Calculated properties

NbIr [P4/mmm], Ni substituting for Nb, 1 in 16
functional: MACE-MPA-0 (machine-learned potential)
substitutional energy: 0.36 eV

TiCo6Si6 [P-31m, #162], gallium-on-silicon substitution (site 1 of 3), 1 in 18
functional: PET-OMat-S (machine-learned potential)
substitutional energy: 0.94 eV

chalcopyrite CdGeAs2 [I-42d], Bi substituting for Ge, 1 in 10
functional: PET-OMat-S (machine-learned potential)
substitutional energy: 0.96 eV

lutetium vanadate (LuVO4) [C2/c, #15], rhenium-on-lutetium substitution, 1 in 4
functional: r2SCAN meta-GGA
substitutional energy: 9.07 eV

Cr [Pm-3n], Sb substituting for Cr (14-fold site), 1 in 32
functional: HSE06 hybrid DFT
remark: doubtful: it includes the strain energy of another functional's geometry
substitutional energy: 1.37 eV

La5Ag [P4/mmm, #123], zinc-on-silver substitution, 1 in 4
functional: DFT (PBEsol)
substitutional energy: -0.06 eV

D019 WIr3 [P63/mmc], Mg substituting for Ir, 1 in 18
functional: DFT (PBEsol)
substitutional energy: 0.98 eV

Hf5Co2Au [I4/mcm, #140], gallium-on-gold substitution, 1 in 4
functional: DFT (PBEsol)
substitutional energy: 0.29 eV

Al2O3 [Pm], Cl substituting for O (site 8 of 9), 1 in 18
functional: HSE06 hybrid DFT
remark: doubtful: it includes the strain energy of another functional's geometry
substitutional energy: 5.40 eV

zinc tungsten oxide (ZnWO4) [P2/c, #13], platinum-on-zinc substitution, 1 in 4
functional: r2SCAN meta-GGA
substitutional energy: 4.68 eV

Sc9ZrAl2 [P4/mmm, #123], germanium-on-aluminum substitution, 1 in 4
functional: r2SCAN+D3(BJ)-ATM+SOC
substitutional energy: -0.64 eV

Ti3Al [P63/mmc], W substituting for Ti, 1 in 18
functional: rVV10
remark: doubtful: it includes the strain energy of another functional's geometry
substitutional energy: 0.45 eV

Y8Sb3Te4S [R-3m, #166], tungsten-on-antimony substitution, 1 in 6
functional: r2SCAN meta-GGA
substitutional energy: 5.61 eV

orthorhombic perovskite strontium tin oxide [Pnma, #62], calcium-on-strontium substitution, 1 in 8
functional: HSE06 hybrid DFT
substitutional energy: 0.07 eV

Zr3CrAl2C2 [P3m1, #156], manganese-on-chromium substitution, 1 in 4
functional: HSE06 hybrid DFT
substitutional energy: 0.28 eV

Ba3ScTi2O9 [P-3m1, #164], zirconium-on-titanium substitution, 1 in 4
functional: rMS-RPBEl
remark: doubtful: it includes the strain energy of another functional's geometry
substitutional energy: -0.79 eV